Crystal  Case  Method  Remark  Result
amorphous TiO2 with an OH density of 4.1 per nm², holding the product of O-H* + MoOCl4 → O-MoOCl3* + HCl  reaction MoOCl3* + H2 → MoHCl3(OH)*, A = 1.46 nm² per cell  r2SCAN+rVV10  one patch of a glass that a learned potential made  Bader charge of the reacting Mo atom at the transition state 2.47 e; Bader charge of the reacting O atom at the transition state -0.95 e
bare TiN(100)  reaction Mo(CO)6 → Mo(CO)5* + CO* at a full inhibitor layer of trichloro(propyl)silane (bound by Si(nPr)Cl3 → SiC3H7Cl2* + Cl*; 1.7 per nm²), less one molecule per cell,, 1.78 nm² cell  r2SCAN+rVV10  its electronic state is in doubt  Bader charge of the reacting Mo atom at the transition state 1.39 e; Bader charge of the reacting C atom at the transition state 0.81 e
bare Mo(110)  reaction Si(NCO)4 → Si(NCO)3* + NCO* at a full inhibitor layer of aniline (bound by aniline → C6H6N* + ½ H2; 2.6 per nm²), 1.54 nm² cell  r2SCAN+rVV10  an unconfirmed saddle  Bader charge of the reacting Mo atom at the transition state 0.62 e; Bader charge of the reacting Si atom at the transition state 3.25 e; Bader charge of the reacting N atom at the transition state -1.46 e
clean c-TaN(100), distorted  reaction MoO2Br2 → MoOBr2* + O*, A = 1.54 nm² per cell  r2SCAN+rVV10  its electronic state is in doubt; other bonds change too; the ideal slab's distortion is peculiar to this cell; the saddle may be that of another motion  Bader charge of the reacting Mo atom at the transition state 1.00 e; Bader charge of the reacting O atom at the transition state -0.98 e
pristine Rh(111)  reaction MoO2Cl2 → MoO2Cl* + Cl* at a full inhibitor layer of butanethiol (bound by BuSH → C4H9S* + ½ H2; 7.0 per nm²), less one molecule per cell,, A = 0.99 nm² per cell  r2SCAN+rVV10  r2SCAN+rVV10's magnetism here may be an artefact; the reference layer relaxed to a lower form  Bader charge of the reacting Mo atom at the transition state 2.11 e; Bader charge of the reacting Cl atom at the transition state -0.44 e
amorphous Al2O3 with an OH density of 7.2 per nm², holding the product of O-H* + MoOF4 → O-MoOF3* + HF  reaction MoOF3* + H2 → MoHOF2* + HF, A = 1.11 nm² per cell  r2SCAN+rVV10  one patch of a glass that a learned potential made; the slab has a lower form  Bader charge of the reacting Mo atom at the transition state 2.81 e; Bader charge of the reacting F atom at the transition state -0.72 e
amorphous WO3 with 4.1 OH per nm² (a model of tungsten's native oxide), carrying the product of O-H* + Mo(NtBu)2(NMe2)2 → O-Mo(NtBu)2(NMe2)* + HNMe2  reaction Mo(NtBu)2(NMe2)* + H2 → MoH(NtBu)2* + HNMe2, A = 1.46 nm² per cell  r2SCAN+rVV10  one patch of a glass that a learned potential made; the precursor's own reaction is doubtful  Bader charge of the reacting Mo atom at the transition state 2.27 e; Bader charge of the reacting N atom at the transition state -1.19 e
a-MoO3 surface (4.1 OH nm⁻²) representing the native oxide of molybdenum  reaction RuCp2 → Ru(C5H5)* + C5H5* (RuCp2 = bis(cyclopentadienyl)ruthenium), A = 1.46 nm² per cell  r2SCAN+rVV10  one patch of a glass that a learned potential made; the saddle covers only part of the step  Bader charge of the reacting Mo atom at the transition state 2.59 e; Bader charge of the reacting O atom at the transition state -0.87 e; Bader charge of the reacting Ru atom at the transition state 0.98 e
cobalt (0001) with 100% of its fcc hollows filled by adsorbed H  reaction MoO2Cl2 → MoO2Cl* + Cl*, A = 0.84 nm² per cell  r2SCAN+rVV10  an unconfirmed saddle  Bader charge of the reacting Mo atom at the transition state 2.26 e; Bader charge of the reacting Cl atom at the transition state -0.49 e